Simulation summary

[DFT (r2SCAN)] WC [P-6m2], He migration by the interstitial mechanism, at the highest saddle for diffusion in three dimensions, He next to 1 C and 2 W, host C displaced off the lattice sites: shortest He-C interatomic distance = 1.70 angstrom, shortest He-W interatomic distance = 1.80 angstrom, d(He–V_C) with the vacancy at the nearest ideal C site = 0.81 angstrom, jump length λ of the helium atom = 1.06 angstrom